La3RhO6 (R-3, no. 148) by r²SCAN → net magnetic moment μ 0.00 Bohr magnetons per atom
Eu4H9 (I4/mmm, no. 139) by r²SCAN → net magnetic moment μ 2.07 Bohr magnetons per atom